Calculated properties

Compound; Symmetry; System; Functional; Remark; Result; experimental value
CoCuSi2; Pmc21; -; WC; doubtful: it includes the strain energy of another functional's geometry; formation enthalpy -0.29 eV atom⁻¹; -
BaAg2As2; I4/mmm; -; PET-MAD-S 1.6 (machine-learned potential); -; formation enthalpy -0.60 eV atom⁻¹; -
silicon(IV) oxide; C222_1; (110) surface plane, 12.9 Å slab; MACE-MPA-0+D3(BJ) (machine-learned potential); -; surface energy 1.77 J m⁻²; SiO2 (amorphous): mean surface energy 0.26 J/m² (siloxane (Si-O-Si) surface)
ZrTi3O8; P2; neutral Ti interstitial, 24-atom cell, from the pure elements; DFT-PBEsol; doubtful; formation energy -0.06 eV; -